First-principles data

Compound & Space group & System & Theory & Remark & Result \\
\hline
monoclinic HfO2 & P21/c & interstitial F, net spin 1 μB at charge 0 and 0 μB at charge -1, in a metastable form at charge -1 & DD-r²SCAN + one-dimensional multiphonon theory with HSE06 coupling & the host also self-traps holes; from an extrapolated curve; such values missed their lab check badly, and real capture can be far faster & direct nonradiative multiphonon hole capture cross section at T = 300 K, initial charge state -1 2.2e-15 cm² \\
beta-Si3N4 & P63/m & interstitial Rh, net spin 0 μB at charge -1 and 1 μB at charge -2 & HISS + one-dimensional multiphonon theory with HSE06 coupling & one charge is never the lowest (negative U); such values missed their lab check badly, and real capture can be far faster & direct multiphonon electron capture cross-section at 300 K, charge state -1 2.4e-20 cm² \\